Calculations on an O atom (bonded to 1 In, 1 Ga and 1 Zn at 1.89 to 2.18 Å) in InGaZnO4 in the amorphous state (defect-free, quenched sample 5) with HSE06 on r2SCAN geometries (remark: such values missed their lab check; a learned potential made the glass) yield a quadrupole coupling C_Q of ¹⁷O of 3.74 MHz. With LAK on r2SCAN geometries, we obtain for an O atom (bonded to 3 In and 1 Ga; 3.58 Å from the defect) at interstitial H (charge -1; as H on metal; nearest metals Ga at 1.7 Å, In at 2.0 Å, Ga at 2.7 Å, In at 3.3 Å and In at 3.3 Å) in amorphous In-Ga-O with In:Ga = 1:1 (remark: such values missed their lab check; a learned potential made the glass; usually not the lowest form at this charge; the sign means little, as η is near 1) a quadrupole coupling C_Q of ¹⁷O of 2.05 MHz. With HSE06 on r2SCAN geometries, we obtain for an O atom (neighbours Ga at 1.82 Å (which has 4 O), In at 2.06 Å (4 O), In at 2.24 Å (5 O); 3.21 Å from the defect) at an O vacancy (charge +2; the missing O was bonded to 2 Ga and 1 Zn; nearest metals Zn at 2.1 Å, Ga at 2.7 Å, Ga at 2.9 Å, Ga at 3.3 Å and Ga at 3.3 Å) in amorphous In-Ga-Zn oxide (In:Ga:Zn = 1:2:1) (remark: such values missed their lab check; a learned potential made the glass; includes a lasting rearrangement of the glass; the sign means little, as η is near 1) a quadrupole coupling C_Q of ¹⁷O of 4.93 MHz and a field-gradient asymmetry η of 0.91. Calculations on an O atom (bonded to 3 In and 1 Zn; 3.88 Å from the defect) at an O vacancy holding one H (charge +1; as H on metal; the missing O was bonded to 4 In; nearest metals In at 2.2 Å, In at 2.3 Å, In at 2.5 Å, In at 2.7 Å and Zn at 2.9 Å) in amorphous In-Zn-O with In:Zn = 5:1 with HSE06 on r2SCAN geometries (remark: such values missed their lab check; a learned potential made the glass; the sign means little, as η is near 1) yield a quadrupole coupling C_Q of ¹⁷O of -2.66 MHz. With DFT (r2SCAN), we obtain for an O atom (neighbours Ga at 1.83 Å (which has 4 O), Zn at 1.95 Å (4 O), Ga at 1.96 Å (3 O); 2.96 Å from the defect) at an O vacancy holding one H (charge -1; as H on metal; the missing O was bonded to 1 In and 2 Ga; nearest metals Ga at 1.5 Å, In at 1.6 Å, Ga at 2.3 Å, Ga at 3.3 Å and Zn at 3.6 Å) in amorphous In-Ga-Zn oxide (In:Ga:Zn = 1:4:1) (remark: such values missed their lab check; a learned potential made the glass; metals trap two of the electrons, and in HSE06 such forms are almost never as stable as charge +1) a quadrupole coupling C_Q of ¹⁷O of 6.23 MHz and a field-gradient asymmetry η of 0.50. With LAK on r2SCAN geometries, we obtain for an O atom (of a hydroxyl; neighbours In at 2.09 Å (which has 5 O), In at 2.40 Å (4 O), In at 2.49 Å (6 O); H at 0.982 Å; 0.98 Å from the defect) at interstitial H (charge -1; as a hydroxyl; nearest metals In at 2.7 Å, In at 2.8 Å, In at 2.9 Å, In at 3.0 Å and In at 3.1 Å) in In2O3 in the amorphous state (remark: such values missed their lab check; a learned potential made the glass; it may ionize in a larger cell; metals trap two of the electrons, and in HSE06 such forms are almost never as stable as charge +1; the sign means little, as η is near 1) a quadrupole coupling C_Q of ¹⁷O of -4.95 MHz and a field-gradient asymmetry η of 0.75. With HSE06 on r2SCAN geometries, we obtain for an O atom (bonded to 2 In and 1 Zn; to 3 In and 1 Zn without the defect; 3.04 Å from the defect) at an O vacancy holding one H (charge +1; as H on metal; the missing O was bonded to 1 In and 2 Zn; nearest metals Zn at 2.0 Å, Zn at 2.2 Å, In at 2.5 Å, Zn at 3.0 Å and In at 3.1 Å) in amorphous multicomponent oxide with In, Ga and Zn cations in a mole ratio of 2:1:3 (remark: such values missed their lab check; a learned potential made the glass) a quadrupole coupling C_Q of ¹⁷O of 5.80 MHz. Calculations on an O atom (bonded to 2 In and 1 Ga at 1.85 to 2.21 Å) in amorphous multicomponent oxide with In, Ga and Zn cations in a mole ratio of 3:2:1 (defect-free, quenched sample 2) with HSE06 on r2SCAN geometries (remark: such values missed their lab check; a learned potential made the glass) yield a quadrupole coupling C_Q of ¹⁷O of 4.43 MHz. With DFT (r2SCAN), we obtain for an O atom (bonded to 2 In and 2 Zn; 2.93 Å from the defect) at interstitial H (charge -1; as H on metal; nearest metals In at 1.8 Å, Ga at 2.6 Å, Zn at 2.7 Å, Zn at 2.7 Å and In at 2.7 Å) in amorphous multicomponent oxide with In, Ga and Zn cations in a mole ratio of 2:1:1 (remark: such values missed their lab check; a learned potential made the glass; usually not the lowest form at this charge; includes a lasting rearrangement of the glass) a quadrupole coupling C_Q of ¹⁷O of 1.21 MHz and a field-gradient asymmetry η of 0.56. With HSE06 on r2SCAN geometries, we obtain for an O atom (bonded to 2 Ga and 1 Zn; to 1 In and 2 Ga without the defect; 2.97 Å from the defect) at an O vacancy holding two H (charge +2; as one H on metal and a hydroxyl; the missing O was bonded to 1 In, 1 Ga and 2 Zn; nearest metals Zn at 1.7 Å, Ga at 2.0 Å, Zn at 2.1 Å, In at 3.0 Å and Ga at 3.4 Å) in amorphous multicomponent oxide with In, Ga and Zn cations in a mole ratio of 3:1:2 (remark: such values missed their lab check; a learned potential made the glass; includes a lasting rearrangement of the glass) a quadrupole coupling C_Q of ¹⁷O of 5.24 MHz. Calculations on an O atom (bonded to 2 In, 1 Ga and 1 Zn; 3.35 Å from the defect) at interstitial H (charge -1; as a hydroxyl; nearest metals Zn at 2.6 Å, Ga at 2.6 Å, Ga at 2.7 Å, In at 3.3 Å and In at 3.3 Å) in amorphous multicomponent oxide with In, Ga and Zn cations in a mole ratio of 1:3:2 with LAK on r2SCAN geometries (remark: such values missed their lab check; a learned potential made the glass; metals trap two of the electrons, and in HSE06 such forms are almost never as stable as charge +1) yield a quadrupole coupling C_Q of ¹⁷O of 3.88 MHz. Calculations on an O atom (bonded to 2 In and 2 Ga at 1.86 to 2.20 Å) in amorphous In-Ga oxide (In:Ga = 1:2) (defect-free, quenched sample 1) with r2SCAN with semicore states (remark: such values missed their lab check; a learned potential made the glass) yield a quadrupole coupling C_Q of ¹⁷O of -2.69 MHz. With DFT (r2SCAN), we obtain for an O atom (bonded to 1 Ga and 2 Zn at 1.87 to 1.90 Å) in amorphous multicomponent oxide with In, Ga and Zn cations in a mole ratio of 1:1:2 (defect-free, quenched sample 6) (remark: such values missed their lab check; a learned potential made the glass) a quadrupole coupling C_Q of ¹⁷O of 4.70 MHz and a field-gradient asymmetry η of 0.38. With DFT (r2SCAN), we obtain for an O atom (bonded to 3 Ga; 2.67 Å from the defect) (the lower in coupling of 2 such) at an O vacancy holding two H (charge 0; as two H on metals; the missing O was bonded to 3 Ga; nearest metals Ga at 1.8 Å, Ga at 1.8 Å, Ga at 2.5 Å, Ga at 3.1 Å and Ga at 3.5 Å) in Ga2O3 in the amorphous state (remark: such values missed their lab check; a learned potential made the glass) a quadrupole coupling C_Q of ¹⁷O of -6.14 MHz and a field-gradient asymmetry η of 0.68. With DFT (r2SCAN), we obtain for an O atom (bonded to 1 In and 2 Zn; 1.73 Å from the defect) at interstitial H (charge -1; as a hydroxyl; nearest metals Zn at 2.6 Å, In at 2.7 Å, In at 2.7 Å, In at 2.8 Å and Zn at 3.0 Å) in amorphous multicomponent oxide with In, Ga and Zn cations in a mole ratio of 2:1:2 (remark: such values missed their lab check; a learned potential made the glass; metals trap two of the electrons, and in HSE06 such forms are almost never as stable as charge +1; includes a lasting rearrangement of the glass; the sign means little, as η is near 1) a quadrupole coupling C_Q of ¹⁷O of 3.21 MHz and a field-gradient asymmetry η of 0.99. Calculations on an O atom (bonded to 4 In at 2.10 to 2.43 Å) in amorphous In-Ga oxide (In:Ga = 2:1) (defect-free, quenched sample 1) with HSE06 on r2SCAN geometries (remark: such values missed their lab check; a learned potential made the glass) yield a quadrupole coupling C_Q of ¹⁷O of 2.70 MHz. With LAK on r2SCAN geometries, we obtain for an O atom (bonded to 1 In and 2 Zn; 1.61 Å from the defect) at an O vacancy holding two H (charge +2; as one H on metal and a hydroxyl; the missing O was bonded to 2 In and 1 Ga; nearest metals Ga at 1.7 Å, In at 2.1 Å, Zn at 3.2 Å, In at 3.3 Å and Zn at 3.4 Å) in amorphous multicomponent oxide with In, Ga and Zn cations in a mole ratio of 5:1:6 (remark: such values missed their lab check; a learned potential made the glass) a quadrupole coupling C_Q of ¹⁷O of 2.99 MHz. With LAK on r2SCAN geometries, we obtain for an O atom (bonded to 4 In at 2.05 to 2.33 Å) in amorphous multicomponent oxide with In, Ga and Zn cations in a mole ratio of 2:2:1 (defect-free, quenched sample 6) (remark: such values missed their lab check; a learned potential made the glass) a quadrupole coupling C_Q of ¹⁷O of 2.10 MHz. With DFT (r2SCAN), we obtain for an O atom (bonded to 2 In, 1 Ga and 1 Zn at 1.98 to 2.29 Å) in amorphous In-Ga-Zn oxide (In:Ga:Zn = 5:1:3) (defect-free, quenched sample 3) (remark: such values missed their lab check; a learned potential made the glass) a quadrupole coupling C_Q of ¹⁷O of 2.59 MHz and a field-gradient asymmetry η of 0.41. Calculations on an O atom (bonded to 2 In and 1 Ga; 2.72 Å from the defect) at an O vacancy holding one H (charge -1; as H on metal; the missing O was bonded to 3 In and 1 Ga; nearest metals Ga at 1.4 Å, In at 2.0 Å, In at 2.5 Å, In at 3.6 Å and Ga at 3.9 Å) in amorphous multicomponent oxide with In, Ga and Zn cations in a mole ratio of 3:1:1 with DFT (r2SCAN) (remark: such values missed their lab check; a learned potential made the glass; metals trap two of the electrons, and in HSE06 such forms are almost never as stable as charge +1) yield a quadrupole coupling C_Q of ¹⁷O of 3.78 MHz and a field-gradient asymmetry η of 0.37. Calculations on an O atom (bonded to 2 Ga and 1 Zn; 3.95 Å from the defect) at an O vacancy holding one H (charge -1; as H on metal; the missing O was bonded to 2 Ga and 1 Zn; nearest metals Ga at 1.4 Å, Zn at 1.5 Å, Ga at 2.1 Å, Zn at 3.1 Å and Ga at 3.3 Å) in amorphous Ga-Zn-O with Ga:Zn = 2:1 with HSE06 on r2SCAN geometries (remark: such values missed their lab check; a learned potential made the glass; metals trap two of the electrons, and in HSE06 such forms are almost never as stable as charge +1) yield a quadrupole coupling C_Q of ¹⁷O of 6.13 MHz. With LAK on r2SCAN geometries, we obtain for an O atom (bonded to 1 In, 1 Ga and 1 Zn; 3.25 Å from the defect) at interstitial H (charge -1; as H on metal; nearest metals Zn at 1.7 Å, Zn at 1.7 Å, Ga at 2.6 Å, Zn at 2.7 Å and Ga at 3.0 Å) in amorphous multicomponent oxide with In, Ga and Zn cations in a mole ratio of 1:3:6 (remark: such values missed their lab check; a learned potential made the glass; usually not the lowest form at this charge; the sign means little, as η is near 1) a quadrupole coupling C_Q of ¹⁷O of 3.94 MHz. With LAK on r2SCAN geometries, we obtain for an O atom (bonded to 4 In at 2.10 to 2.36 Å) in amorphous multicomponent oxide with In, Ga and Zn cations in a mole ratio of 10:1:1 (defect-free, quenched sample 3) (remark: such values missed their lab check; a learned potential made the glass) a quadrupole coupling C_Q of ¹⁷O of -2.07 MHz. With DFT (r2SCAN), we obtain for an O atom (bonded to 2 In and 1 Ga; 3.16 Å from the defect) at an O vacancy holding two H (charge +2; as one H on metal and a hydroxyl; the missing O was bonded to 3 In; nearest metals In at 1.8 Å, In at 2.2 Å, In at 2.3 Å, In at 3.7 Å and In at 3.7 Å) in amorphous In-Ga oxide (In:Ga = 3:1) (remark: such values missed their lab check; a learned potential made the glass) a quadrupole coupling C_Q of ¹⁷O of 4.92 MHz and a field-gradient asymmetry η of 0.26.